First-principles data

- strontium nickelate (Pm-3m): DFT-r2SCAN enthalpy of formation -1.74 eV/atom
- Li3NiOF3 (P4/mmm): r2SCAN+U enthalpy of formation -2.64 eV/atom
- Cr2SeS2 (C2/c): DFT-r2SCAN enthalpy of formation -0.96 eV/atom
- Ba3Ag2AuBi3 (Cmcm), no spin: DFT-r2SCAN enthalpy of formation -0.84 eV/atom
- Y2Mg2S5 (Cmcm): r2SCAN+rVV10 enthalpy of formation -2.07 eV/atom
- U3Ir4Ge4 (Cm): DFT-r2SCAN enthalpy of formation -0.61 eV/atom
- europium(II) orthophosphate (R-3m): DFT-r2SCAN enthalpy of formation -3.09 eV/atom
- MnPdAu (I4mm): DFT-r2SCAN enthalpy of formation -0.37 eV/atom